Formula	System	Method	Remark	Energy of the proposed path's top less that on the clean surface, both relative to the gas [eV]
the reaction SiH4* → SiH3* + H* on Si-terminated NbSi2(10-12) precovered with 7.8 CH3O per nm²	1.53 nm² cell	rev-vdW-DF2	this method missed its lab check on clean surfaces' barriers; the surface itself rearranges; the layer rearranges into a higher form than its reference, and a lower one may exist; no saddle was found on the path; it binds differently on the clean surface	1.19
dissociation of adsorbed Si2Cl6 into 2 SiCl3* on Si-terminated Mo3Si(110) precovered with 3.0 N(CH3)2 nm⁻²	simulation cell of 1.35 nm² in the surface plane	RPBE//rev-vdW-DF2	the layer rearranges into a higher form than its reference, and a lower one may exist; no saddle was found on the path; it binds differently on the clean surface; the clean surface's value is doubtful	1.89
surface reaction SiH3CH3* → SiH2CH3* + H* on silicon-terminated CoSi2(111) precovered with 6.3 CH2CHCH2/nm²	simulation cell of 1.12 nm² in the surface plane	r2SCAN+rVV10//rev-vdW-DF2	the same calculation in rev-vdW-DF2 missed its lab check on clean surfaces' barriers; the surface itself rearranges; the search may have missed a lower arrangement of the layer; no saddle was found on the path; it binds differently on the clean surface	2.04
decomposition of surface-bound RhF6 to surface-bound RhF5 and F on Rh(111) with 9.9 coadsorbed O atoms per nm²	simulation cell of 1.01 nm² in the surface plane	optB88-vdW//rev-vdW-DF2	the same calculation in rev-vdW-DF2 missed its lab check on clean surfaces' barriers; the barrier may be too high, as the path starts above the reactants' lowest state; the layer rearranges into a higher form than its reference, and a lower one may exist; the search may have missed a lower arrangement of the layer; no saddle was found on the path; it binds differently on the clean surface	2.74